compound & system & theory & calculated lowest direct band-gap energy E$_{dir}$ [eV] & lab value \\
\hline
4H-SiC & shear strain of +3.6% between the [1$\bar{1}$00] and [0001] directions & rMGGAC & 3.987 & unstrained SiC (3C, F-43m): smallest direct gap = 5.8 eV (X5v-X1c critical point transition, assigned with band calculation, reflectivity) \\